Simulation summary

SbAlI$_{6}$ [C2/m, monoclinic] by HSE06+D3 => CBM effective mass 1.22 m_e
MoTaS$_{2}$Se$_{2}$ [P-6m2, hexagonal], in the unit cell of MoVS$_{2}$Se$_{2}$ by SCAN => theoretical energy gap 0.00 eV
HfNbZr2Ti4As4 [Amm2] by HSE06 => DOS near E$_{F}$ (about ±0.4 eV) 0.433 states/eV per atom
Fr$_{3}$NaBrCl$_{3}$ [Amm2, orthorhombic] by r2SCAN => atomic volume 41.0 Å³/atom